Computed values

With r2SCAN meta-GGA, we obtain for nitrogen diffusing interstitially in Ti₂AlC (#194) (at the highest saddle for diffusion in three dimensions, N next to 1 C, host C displaced off the lattice sites) a vibrational energy ħω of N in the fixed host (lower of two modes across the path) of 60 meV and a vibrational energy ħω of N in the fixed host (higher of two modes across the path) of 63 meV.